Relaxed structures from a DFT study of interstitial O near the interface of HfO2/SiO2 on Si0.75Ge0.25(001) strained to Si

They can include metastable forms and reference structures, such as a clean host or a free molecule. Learned potentials proposed many of the starting structures, and made any amorphous part.

A periodic cell (Ge44H8Hf66O261Si200), relaxed in HSE06:
579
Lattice="10.8885 10.8885 0 -10.8885 10.8885 0 1.0626 -0.3853 38.1647" pbc="T T T"
O -2.552 8.106 0.146
O -8.047 13.645 0.103
O 2.859 13.632 0.097
Si -1.399 9.247 0.212
Si -6.838 14.734 0.234
Si 4.062 14.728 0.234
O -2.545 18.999 0.153
Si -1.396 20.147 0.206
Si 1.6 1.733 0.34
Si 2.009 7.047 0.3
Si -6.773 9.398 0.295
Si 4.082 9.371 0.292
Si 1.613 12.615 0.336
Si 2.07 17.96 0.258
Si -3.673 6.968 0.414
Si -3.663 17.854 0.407
Si -1.747 3.549 0.508
Si -3.383 12.644 0.483
Si 7.503 12.669 0.508
Si -1.741 14.408 0.478
Si 0.319 19.03 1.444
Si 0.258 8.124 1.515
Ge 5.603 8.163 1.637
Ge -8.057 10.93 1.555
Si -2.368 10.909 1.644
Ge 2.842 10.926 1.558
Si -5.204 13.62 1.589
Si 5.685 13.644 1.631
Si 3.087 16.386 1.629
Ge -2.582 5.37 1.749
Si 3.07 5.493 1.653
Ge -5.278 8.178 1.653
Si 8.506 10.913 1.654
Ge -2.551 16.242 1.708
Ge 0.067 2.74 1.779
Ge 0.077 13.624 1.766
Si -0.957 17.622 2.844
Si 4.321 12.227 2.95
Si -6.589 12.251 2.942
Ge 1.552 4.205 3.008
Si -1.072 6.774 2.964
Si -9.371 9.516 2.979
Si 1.529 9.506 2.981
Ge -3.86 9.604 2.994
Ge 7.031 9.569 2.998
Ge 1.587 15.076 2.985
Si -3.976 4.083 3.15
Si -6.547 6.796 3.111
Si 4.348 6.795 3.119
Si -3.948 14.924 3.088
Si -1.129 1.278 3.183
Si -1.106 12.15 3.168
Ge -2.34 18.971 4.206
Si -2.548 2.703 4.436
Si 0.193 5.496 4.449
Ge -2.475 8.143 4.359
Si -7.974 8.194 4.369
Si 2.914 8.193 4.391
Si -5.277 10.924 4.384
Si 5.616 10.899 4.409
Ge -7.956 13.615 4.363
Si -2.528 13.569 4.412
Ge 2.954 13.6 4.356
Si 0.232 16.37 4.418
Si -5.24 5.468 4.524
Si -10.646 10.827 4.486
Si 0.269 10.827 4.481
Si -5.221 16.284 4.455
Si -3.591 17.5 5.584
Si -1.104 14.925 5.749
Si 1.566 17.737 5.747
Si 1.578 1.36 5.805
Si -1.166 4.088 5.788
Si 4.266 4.098 5.785
Si -3.85 6.825 5.832
Si 1.557 6.85 5.759
Si -6.609 9.545 5.771
Si -1.144 9.512 5.781
Si 4.183 9.624 5.806
Si -3.912 12.251 5.752
Si 1.574 12.27 5.804
Si 6.966 12.251 5.765
Si 4.255 14.989 5.788
Si -1.171 20.367 5.761
O 6.596 7.769 6.469
Ge -2.536 10.887 7.137
Ge 8.321 10.86 7.141
Ge -5.278 13.599 7.147
Si -2.402 16.265 7.148
Si 0.199 2.726 7.165
Si -2.488 5.468 7.183
Ge 2.904 5.484 7.16
Ge 0.179 8.148 7.184
Si -5.237 8.194 7.169
Si -7.933 10.926 7.169
Si 2.904 10.988 7.206
Si 0.218 13.61 7.164
Ge 5.605 13.61 7.157
Ge 2.898 16.367 7.161
Ge 0.177 19.031 7.165
Si 5.449 8.444 7.39
Si -1.172 1.354 8.512
Si 1.534 4.107 8.545
Si -6.58 6.819 8.541
Ge -9.335 9.569 8.544
Si -1.169 12.268 8.524
Ge -3.904 15.021 8.529
Ge -3.903 4.125 8.555
Si -1.175 6.8 8.606
Si 4.245 6.84 8.6
Si -3.89 9.538 8.563
Ge 1.535 9.587 8.566
Si -6.606 12.258 8.586
Si 4.263 12.301 8.613
Si 1.516 15.016 8.552
Si -1.197 17.699 8.579
Si 6.943 9.67 8.695
Si 2.936 2.796 9.898
Si 5.616 5.49 9.942
Si -2.54 8.189 9.947
Si 8.317 8.203 9.937
Si -5.209 10.918 9.937
Si 0.115 10.91 9.929
Si 11.017 10.894 9.91
Ge -2.55 13.6 9.95
Si 2.916 13.717 9.919
Si 0.174 16.361 9.95
Si -5.274 5.478 9.954
Si 0.201 5.453 9.956
Ge -7.936 8.176 9.955
Ge 2.911 8.204 10.007
Si 5.645 11.027 10.041
Ge 8.35 13.586 9.954
Si 1.536 1.4 11.124
Si 1.529 12.302 11.137
Si -1.194 4.118 11.283
Si 4.295 4.124 11.348
Si -3.92 6.84 11.286
Si 6.961 6.847 11.287
Si -6.526 9.561 11.287
Si 4.347 9.585 11.319
Si 9.669 9.551 11.346
Si -1.207 15.015 11.283
Si 1.539 17.708 11.328
Si 1.525 6.818 11.359
Si -1.219 9.555 11.362
Si -3.904 12.24 11.398
Si 4.286 15.026 11.373
Si 6.989 12.299 11.465
Ge 0.159 2.662 12.546
Ge -7.947 10.999 12.501
Ge 2.923 11.015 12.529
Ge 0.147 13.562 12.55
Ge -2.574 5.482 12.69
Si 2.965 5.545 12.706
Si 0.171 8.193 12.703
Ge -2.58 16.377 12.688
Si 2.952 16.444 12.714
Si 0.183 19.083 12.68
Ge -5.215 8.199 12.756
Ge 5.668 8.205 12.761
Si -2.573 10.877 12.807
Si 8.32 10.875 12.81
Si -5.248 13.632 12.759
Si 5.635 13.669 12.808
Ge 1.55 4.083 13.883
Si -9.264 9.604 13.87
Si 1.614 9.606 13.887
Ge 1.544 14.976 13.889
Si -1.179 6.856 14.086
Si -6.622 12.23 14.066
Si -1.139 12.216 14.068
Si 4.263 12.238 14.088
Si 9.756 12.214 14.068
Si -1.17 17.749 14.071
Si -6.671 6.929 14.193
Si 4.218 6.925 14.192
Si -3.927 15.004 14.152
Si 6.968 15.027 14.184
Ge -3.87 9.535 14.355
Ge 7.019 9.533 14.359
Si 2.622 2.509 15.232
Si 0.006 5.218 15.226
Si 2.613 13.401 15.241
Si -0.002 16.11 15.226
Si 0.534 0.186 15.299
Si -2.196 2.978 15.32
Si -7.651 8.787 15.346
Si 0.524 11.077 15.311
Si -2.205 13.868 15.314
Si 3.236 8.783 15.35
Si -5.854 10.435 15.389
Si 5.034 10.433 15.397
Si -5.065 5.786 15.469
Si 5.826 5.767 15.451
Si -2.657 7.845 15.644
Si 8.236 7.836 15.634
O 1.551 1.386 15.737
O 1.535 12.284 15.745
O -1.087 4.104 15.79
O -1.104 15.003 15.783
O -3.859 6.787 15.922
O 7.049 6.754 15.892
H 0.771 5.826 16.334
H 0.756 16.719 16.338
O 3.049 3.302 16.58
O 3.043 14.197 16.586
O 0.29 10.259 16.718
O -2.745 13.101 16.652
O 8.153 13.094 16.656
O 0.292 21.142 16.702
O 2.461 8.66 16.823
H -5.615 10.866 16.797
H 5.274 10.853 16.807
O 2.462 19.549 16.818
O 5.116 5.399 16.871
O 5.103 16.299 16.881
O -1.993 8.084 17.131
O -2.001 18.961 17.126
Si 1.267 9.373 17.682
Si 1.266 20.261 17.674
Si 2.577 3.387 18.121
Si 2.576 14.276 18.129
O -4.434 14.429 18.075
O 6.457 14.435 18.058
O 1.056 3.987 18.233
O -0.855 5.922 18.169
Si -3.042 13.608 18.158
Si 7.847 13.611 18.157
O 1.056 14.875 18.24
O -0.856 16.808 18.173
Si 5.301 4.65 18.279
Si 5.3 15.539 18.282
Si -1.104 7.508 18.367
O 0.326 8.26 18.381
Si -1.107 18.395 18.364
O 0.321 19.15 18.372
O -1.679 3.483 18.637
O -1.677 14.368 18.636
O -8.229 12.801 18.749
O 3.811 4.225 18.787
Si -0.398 4.495 18.806
O -8.936 10.273 18.829
O 1.959 10.27 18.836
O 2.66 12.8 18.751
O 3.813 15.108 18.795
Si -0.399 15.382 18.81
O -3.424 12.382 19.112
O 7.456 12.393 19.119
O -4.953 5.57 19.454
O 5.931 5.576 19.451
Si -8.839 11.648 19.679
Si 2.052 11.647 19.684
O -1.879 7.749 19.797
O -1.88 18.64 19.795
O 0.546 1.263 20.049
O -4.232 10.073 20.131
O 6.653 10.078 20.132
O 0.548 12.149 20.052
O -0.184 4.72 20.379
Si -3.367 11.433 20.404
Si 7.519 11.438 20.406
O -0.186 15.607 20.383
O -1.776 11.139 20.611
O 9.11 11.145 20.608
Si -4.518 5.186 20.968
O -7.976 11.467 21.025
O 2.915 11.468 21.03
Si -4.52 16.078 20.964
Si -0.513 1.027 21.217
O -3.079 4.532 21.249
Si -0.513 11.913 21.219
O -3.081 15.422 21.245
Si -1.702 7.985 21.393
Si -1.704 18.874 21.391
Hf -4.901 8.794 21.455
Hf 5.987 8.797 21.454
O -5.626 15.053 21.594
O 5.264 15.051 21.598
O -4.523 6.658 21.668
O 6.364 6.66 21.666
O 3.234 5.762 21.831
O -0.542 8.943 21.782
O -3.833 12.098 21.791
O 7.054 12.099 21.795
O 3.234 16.65 21.831
O -0.544 19.831 21.781
Hf -1.189 4.459 21.989
O -6.744 8.228 22.043
O 4.145 8.229 22.045
Hf -1.193 15.346 21.991
O -0.868 2.41 22.06
O -0.869 13.296 22.061
O -1.584 6.571 22.235
O -3.049 8.556 22.205
O 7.838 8.558 22.203
O -1.586 17.459 22.233
O 2.84 3.149 22.331
O 1.548 7.709 22.312
O 2.84 14.038 22.335
O 1.548 18.598 22.31
Si 3.873 4.372 22.354
Si 3.873 15.261 22.356
O 0.142 0.276 22.495
Si 3.007 7.191 22.534
O 0.143 11.164 22.498
Si 3.006 18.08 22.532
O -5.485 10.257 22.734
O 5.404 10.257 22.736
Hf -7.763 11.924 22.934
Hf 3.126 11.924 22.939
O 0.378 4.803 23.31
Hf 0.69 9.236 23.295
O 0.376 15.691 23.31
Hf 0.69 20.125 23.292
O -8.302 9.96 23.443
O 2.586 9.959 23.446
Hf -3.323 6.632 23.49
Hf -3.325 17.521 23.489
Hf -4.32 11.735 23.681
Hf 6.569 11.734 23.685
O -6.008 12.823 23.733
O 4.881 12.824 23.736
O 1.574 1.818 23.88
O 1.573 12.707 23.881
O 3.828 4.602 24.009
O -4.429 5.006 23.986
O 3.828 15.492 24.01
O -4.431 15.894 23.985
Hf -0.462 1.541 24.112
O -2.045 4.862 24.108
Hf -0.463 12.429 24.113
O -2.047 15.751 24.107
O 3.338 7.21 24.206
O -5.019 7.605 24.211
O 5.869 7.604 24.212
O -2.493 12.869 24.162
O 8.395 12.869 24.163
O 3.338 18.101 24.204
Hf 1.833 3.828 24.336
Hf -6.454 9.193 24.286
Hf 4.435 9.191 24.287
Hf 1.832 14.717 24.336
O 0.564 7.826 24.823
O 0.563 18.715 24.82
Hf -0.473 6.03 24.89
O -2.169 7.436 24.945
O -0.257 10.608 24.895
O 10.632 10.609 24.894
Hf -0.475 16.919 24.888
O -2.171 18.325 24.944
O -4.675 10.151 25.049
O 6.212 10.151 25.052
Hf 5.031 5.913 25.151
O -7.184 11.216 25.227
O 3.705 11.216 25.229
Hf -3.402 14.493 25.175
Hf 7.488 14.493 25.176
Hf 5.032 16.803 25.151
O 0.107 3.062 25.419
O 0.106 13.95 25.419
O 1.366 5.481 25.615
O 1.365 16.37 25.614
O -4.325 12.561 25.685
O 6.565 12.561 25.688
Hf -6.361 13.072 25.866
Hf 4.528 13.072 25.87
O 2.704 3.003 26.05
O 2.705 13.891 26.049
O -5.315 14.891 26.091
O 5.575 14.892 26.092
Hf 2.147 7.311 26.171
O -7.188 8.77 26.185
O 3.701 8.769 26.186
Hf 2.146 18.201 26.168
O -4.197 6.259 26.488
O 6.69 6.26 26.488
O 3.745 6.021 26.669
O -2.286 9.76 26.681
O 8.602 9.76 26.68
O 3.744 16.91 26.666
O -1.108 5.99 26.766
O -1.11 16.878 26.765
Hf -2.595 7.572 26.943
Hf 8.293 7.574 26.943
Hf -0.367 10.419 26.949
Hf 10.52 10.421 26.948
Hf -4.069 10.636 26.91
Hf 6.818 10.636 26.913
O 1.45 0.767 27.016
O 1.274 9.113 27.033
O 1.451 11.654 27.015
O 1.273 20.003 27.031
O -2.911 3.745 27.07
Hf -7.876 10.465 27.071
Hf 3.013 10.463 27.072
O -2.911 14.634 27.069
O -0.965 1.449 27.2
O -0.965 12.336 27.2
Hf 0.93 2.704 27.318
Hf 0.931 13.591 27.318
O -6.204 11.78 27.506
O 4.687 11.777 27.508
O -4.39 8.814 27.715
O 6.5 8.813 27.72
Hf -4.384 4.908 28.057
Hf -4.385 15.798 28.056
O 1.934 6.892 28.227
O -0.921 7.924 28.182
O 1.934 17.782 28.225
O -0.921 18.813 28.18
O -3.633 12.019 28.338
O 7.256 12.018 28.34
O -0.509 3.905 28.36
O -0.509 14.793 28.358
O 2.235 3.775 28.479
Hf -2.022 13.377 28.536
Hf 8.867 13.377 28.539
O 2.236 14.664 28.475
O -5.986 14.56 28.627
O 4.903 14.556 28.627
Hf 3.37 16.349 28.647
Hf 3.371 5.459 28.652
O -2.87 6.163 28.705
O -2.871 17.053 28.705
Hf -0.938 5.848 28.906
Hf -0.939 16.737 28.904
O -5.679 6.387 29.001
O 5.211 6.387 29.005
O -8.124 9.709 29.031
O 2.766 9.706 29.033
O -0.271 10.318 29.027
O 10.615 10.319 29.027
Hf 0.826 8.499 29.136
Hf 0.824 19.389 29.133
Hf -5.298 12.761 29.358
Hf 5.592 12.76 29.36
O 0.916 1.858 29.517
Hf -5.125 8.323 29.544
O 0.92 12.746 29.515
Hf 5.766 8.323 29.55
O -3.596 14.343 29.566
O 7.293 14.343 29.568
O -5.488 10.474 29.803
O 5.402 10.471 29.806
O -7.163 12.387 30.054
O 3.728 12.383 30.056
O 0.172 6.924 30.271
O 0.171 17.813 30.268
Hf 2.351 2.959 30.36
O -1.624 12.748 30.422
O 9.261 12.746 30.427
Hf 2.355 13.847 30.357
O 2.89 5.093 30.535
O -3.514 8.195 30.526
O 7.378 8.205 30.534
O 2.893 15.98 30.53
Hf -7.282 10.357 30.678
Hf 3.608 10.353 30.681
Hf 0.002 11.362 30.738
Hf 10.888 11.362 30.74
O -1.349 4.632 30.916
O -1.349 15.521 30.913
O -6.479 8.472 31.047
O 0.899 9.344 31.042
O 0.896 20.234 31.04
O 4.411 8.469 31.055
O -5.038 13.37 31.4
O 5.854 13.368 31.402
Hf -2.963 14.115 31.553
Hf 7.926 14.113 31.558
O 1.943 0.834 31.757
O 1.062 3.672 31.823
O 1.945 11.718 31.758
O 1.063 14.56 31.816
Si -0.307 4.479 32.13
Si -3.177 8.393 32.09
Si 7.714 8.396 32.099
Si -0.306 15.366 32.125
O 3.509 3.373 32.22
O -3.815 4.908 32.244
O 3.51 14.262 32.217
O -3.816 15.797 32.239
Hf 0.271 7.85 32.3
Hf 0.272 18.737 32.297
O 2.398 7.198 32.42
O -1.718 7.835 32.352
O -1.012 10.97 32.428
O 9.88 10.972 32.435
O 2.399 18.086 32.407
O -1.716 18.722 32.356
O -3.426 9.939 32.46
O 7.467 9.939 32.481
Hf 2.515 5.172 32.616
Hf 2.515 16.061 32.608
Si -6.061 13.472 32.67
Si 4.829 13.472 32.67
O 0.352 5.796 32.774
O -3.075 12.58 32.786
O 7.815 12.58 32.795
O 0.352 16.683 32.769
O -4.38 7.577 32.909
O 6.509 7.576 32.914
O -7.676 9.826 32.851
O 3.215 9.824 32.857
O -6.64 11.992 33.033
O 4.25 11.993 33.033
O 4.735 5.938 33.101
Hf -6.831 7.939 33.109
Hf 4.057 7.937 33.121
Si -2.481 11.119 33.071
Si 8.413 11.121 33.086
Si -8.147 11.347 33.145
Si 2.744 11.346 33.146
O 4.734 16.828 33.099
O -1.113 3.568 33.239
Si -4.507 5.928 33.249
Si 6.382 5.927 33.248
O -1.111 14.454 33.234
O -5.459 14.178 34.009
O 5.43 14.181 34.008
O 0.297 8.696 34.095
O 0.306 19.579 34.092
O 1.92 0.767 34.462
O 1.924 11.652 34.463
O 2.447 5.182 34.576
O 2.438 16.078 34.567
O -3.7 5.832 34.662
O -2.632 10.926 34.69
O 8.27 10.934 34.708
O -3.695 16.713 34.658
Si -0.902 3.41 34.897
Si -0.899 14.293 34.892
O 3.423 7.59 34.977
O 3.417 18.492 34.961
O 0.625 2.864 35.24
O 0.629 13.748 35.231
O -1.262 4.883 35.439
O -1.622 7.439 35.409
O -2.082 13.351 35.42
O 8.802 13.361 35.429
O -1.259 15.764 35.439
O -1.615 18.322 35.401
O 3.49 2.505 35.493
Si -0.128 8.112 35.527
O 3.492 13.399 35.491
Si -5.775 13.655 35.536
Si 5.117 13.653 35.534
Si -0.125 19.002 35.525
Si 1.958 1.933 35.597
Si -2.402 6.039 35.626
Si 2.447 6.429 35.599
Si 1.962 12.82 35.594
Si -2.396 16.923 35.62
Si 2.451 17.327 35.586
Si -3.076 12.094 35.708
Si 7.811 12.103 35.72
O -4.684 12.435 35.667
O 6.2 12.427 35.656
O 0.941 6.955 35.877
O 0.949 17.854 35.892
O -0.067 9.177 36.782
O -5.449 14.644 36.793
O 5.455 14.635 36.792
O -0.082 20.077 36.773
O 1.88 12.119 37.05
O 2.886 16.752 37.044
O 1.87 1.234 37.053
O 2.847 5.856 37.069
O -3.022 5.971 37.124
O -3.017 16.866 37.116
H 5.792 9.561 37.249
O -2.755 11.61 37.204
O 8.112 11.645 37.228
H -5.041 9.627 37.285
H -0.175 14.447 37.325
H -0.195 3.605 37.354
O -6.771 7.891 37.93
O 4.029 7.893 37.985
